{"formula": "Na/Y co-substituted wurtzite ZnO with cation-site fractions of 16.7% Na and 16.7% Y", "case": "fully relaxed Zn32Na8Y8O48 supercell, one special quasi-random structure", "xc": "r2SCAN", "remark": "not checked against measurements", "unit-cell edge length a [Å]": 3.403, "lattice constant c [Å]": 5.173}
{"formula": "Zn2SiO4 in the amorphous state", "case": "reaction Si-O + H2 → Si-H + H-O of one molecule with one Si-O bond, one representative site: d(Si–O) = 1.61 Å, attacked Si neighbors 4 O, leaving O neighbors 1 Si + 2 Zn, ∠Si–O–X = 118°, 148° from this bond", "xc": "r²SCAN+rVV10", "remark": "this method missed its lab check on reaction energies; a learned potential made the glass; the search is unsure in glasses with a metal; reducing the cations instead may be far more favourable; the attacked bond doesn't fully break", "reaction energy relative to the gas-phase molecule and the pristine glass (negative = exothermic) [eV]": 1.17}
{"formula": "silylation channel of the gas-phase Ta(CH3)3Cl2 + Si2H6 reaction leading to Ta(SiH3)(CH3)2Cl2 + SiH3CH3", "xc": "PBE0-D3(BJ)//ωB97X-D3(BJ)", "remark": "not checked against measurements", "enthalpy change of the reaction at 298 K [kJ mol⁻¹]": -2.6}
{"formula": "LaAlO3 in the amorphous state", "case": "reaction La-O + H2 → La-H + H-O of one molecule with one La-O bond, site: 2.64 Å La–O bond (typical), attacked La CN 7 (O), leaving O with 2 Al and 1 La neighbours at 92° and 113° to the bond, molecule present, not yet reacted", "xc": "r²SCAN+rVV10", "remark": "a learned potential made the glass; other bonds change too", "r(La_attacked–O_leaving) [Å]": 2.70, "distance of the molecule's attacking hydrogen atom from the attacked lanthanum atom [Å]": 2.62, "distance between the molecule's attacking and transferred hydrogen atoms [Å]": 0.75, "d(O_leaving–H_transferred) [Å]": 2.56}
{"formula": "protonolysis reaction MoO(CH3O)Cl3(g) + CH3OH(g) → MoO(CH3O)2Cl2(g) + HCl(g)", "xc": "ωB97X-D3(BJ)", "entropy of activation at 298 K with respect to the free reactants (singlet channel, 1 bar standard state) [J/(mol K)]": -170.6, "ΔE_ZPE (singlet TS minus separated reactants) [kJ mol⁻¹]": -8.4}
{"formula": "Si2CN4 (silicon carbodiimide nitride)", "sg": "Aea2", "case": "Fe replacing C", "xc": "DD-RSH-CAM", "remark": "less sure for a partly filled d or f shell; this method missed its lab check", "E(+/0) - E_VBM [eV]": 2.29, "E_CBM - E(+/0) [eV]": 5.17, "E(0/-) - E_VBM [eV]": 3.70, "E_CBM - E(0/-) [eV]": 3.76}
{"formula": "α-cristobalite SiO2(101) at a single-silanol coverage of 4.9 groups/nm²", "case": "etch step (*O)3SiCl + H2O(g) → (*O)2SiCl(OH) + *OH (H2O breaking the Si-O back bond), A_cell = 1.63 nm²", "xc": "transition-state theory on HSE06-D3(BJ)//r²SCAN+rVV10", "remark": "r2SCAN+rVV10 missed its lab check on barriers; a higher saddle may lie on the way", "log10(k/s⁻¹) for barrier crossing from the adsorbed state at 25 °C": -17.7, "log10(k/s⁻¹) for barrier crossing from the adsorbed state at 250 °C": -4.7, "log10(k/s⁻¹) for barrier crossing from the adsorbed state at 600 °C": 2.1}
{"formula": "m-hafnium(IV) oxide", "case": "Br replacing O, charge 0, spin 1/2, on the O site with 3 Hf at a mean 2.08 Å, about C1 symmetry, nucleus: Hf with 7 O at 2.04 to 2.28 Å, 3.05 Å from the atom with the most spin", "xc": "HSE06", "remark": "hardly checked against measurements for such a metal; the orbital term is left out, and may be large; the isotropic part lacks core polarization", "isotropic component of the ¹⁷⁷Hf hyperfine tensor [MHz]": -20.8, "¹⁷⁷Hf dipolar HFC A_dip (A∥ = A_iso + 2A_dip) [MHz]": 6.22}